When a 2D form of HfZrS4 (+1.2% uniaxial strain along a shortest lattice vector) is calculated with LDA, the electron affinity (EA) is 5.50 eV.
When a 2D form of InSe is calculated with HSE06@PBE, the electron affinity (EA) is 4.32 eV.